Computed values

the reaction CH2N* → CH2* + N* on Al-terminated Ni2Al3(10-11) was studied in optB88-vdW//rev-vdW-DF2 (remark: the same calculation in rev-vdW-DF2 missed its lab check; a structure isn't fully relaxed), where its reaction barrier measured from the adsorbed reactant equals 1.00 eV.